Calculated properties

Crystal & System & Functional & Remark & ¹¹⁵In C_Q [MHz] & η (EFG) \\
\hline
a-InGaZnO₄ model prepared by cooling at 270 K/ps & In atom (bonded to 6 O; 2.55 Å from the defect) at interstitial H (charge -1; as a hydroxyl; nearest metals In at 2.5 Å, In at 2.5 Å, In at 2.8 Å, Zn at 2.8 Å and In at 3.0 Å) & r²SCAN & such values missed their lab check, which had only other elements; a learned potential made the glass; metals trap two of the electrons, and in HSE06 such forms are almost never as stable as charge +1 & -183 & 0.15 \\